Calculated properties

Amm2 La4O4Se3(100) on Fm-3m LiI(100) by r²SCAN+rVV10 with HSE06 band edges => barrier height for holes going from the film to the substrate 0.92 eV, barrier height for electrons going from the substrate to the film -1.81 eV